Calculated properties

1. MgScZnIn in F-43m, (110) surface, 21.6 Å film: rMS-RPBEl (remark: doubtful: it includes the strain energy of another functional's geometry) surface energy γ 0.84 J/m²
2. orthorhombic SrMg2O3 in Immm, (010) face, d_slab = 6.2 Å: PBEsol+D3 (remark: doubtful: it includes the strain energy of another functional's geometry) surface energy γ 1.43 J/m²
3. hexagonal AlB2 in P6/mmm, (10-11) face, d_slab = 6.1 Å: r2SCAN+D3(BJ)-ATM surface energy γ 1.97 J/m²
4. Ti2SnN in P63/mmc, (11-20) surface, 7.8 Å film: HSE03 (remark: doubtful: it includes the strain energy of another functional's geometry) surface energy γ 1.51 J/m²